DFT results

GGA-PBE gives Mo6W(100) surface in C2/m, monoclinic (9.0 Å thick film) a γ_surf of 2.93 J/m².

GGA-PBEsol gives a (001)-oriented surface of gallium bismuthide (GaBi) in P4/nmm, tetragonal (14.1 Å thick film) a γ_surf of 0.29 J/m².

SevenNet-l3i5 (machine-learned potential) predicts that InTlP2(11-20) surface in R3m, rhombohedral (8.5 Å thick film) has a γ_surf of 0.43 J/m².

WC gives Sn2SbCl(11-20) surface in R-3m, rhombohedral (9.0 Å thick film) a γ_surf of 0.43 J/m².

PET-OMAD-S (machine-learned potential) predicts that CsCl-type ruthenium aluminide(110) surface (16.8 Å thick film) has a γ_surf of 2.35 J/m².

r2SCAN+rVV10 gives the (100) surface of NbNi3 in Pmmn (4.2 Å film) (remark: doubtful: it includes the strain energy of another functional's geometry) a γ_surf of 2.64 J/m².

MACE-MPA-0 (machine-learned potential) gives B2 FeCo(110) surface (12.1 Å thick film) a γ_surf of 2.43 J/m².

MACE-MPA-0 (machine-learned potential) gives Li2Si(11-20) surface in R-3m, rhombohedral (4.3 Å thick film) a γ_surf of 0.58 J/m².

GGA-PBE predicts that InNbScC(10-10) surface in P6_3mc, hexagonal (5.6 Å thick film) has a γ_surf of 1.88 J/m².

LDA (VWN) gives alpha-tantalum(110) surface (11.6 Å thick film) (remark: doubtful: it includes the strain energy of another functional's geometry) a γ_surf of 2.66 J/m². As measured, Ta (Im-3m) has a mean surface energy of 2.5 J/m² (at the melting point).

GGA-PBE predicts that the (101) surface of TaP4 in P4/mmm (10.8 Å film) (remark: doubtful: it includes the strain energy of another functional's geometry) has a γ_surf of 0.76 J/m².

LDA gives AlSc2YN4(11-20) surface in R3m, rhombohedral (4.7 Å thick film) a γ_surf of 2.68 J/m².

PET-OMat-S (machine-learned potential) gives the (10-10) surface of CrMoN2 in P63/mmc (9.6 Å film) a γ_surf of 1.76 J/m².

GGA-PBEsol predicts that Al2LiNaSe4(100) surface in C222_1, orthorhombic (9.1 Å thick film) has a γ_surf of 0.93 J/m².

GGA-PBE predicts that AlMo2WN4(010) surface in Cm, monoclinic (4.6 Å thick film) has a γ_surf of 1.20 J/m².

GGA-PBE gives In2Zn(101) surface in I4/mcm, tetragonal (6.3 Å thick film) (remark: doubtful: it includes the strain energy of another functional's geometry) a γ_surf of 0.41 J/m².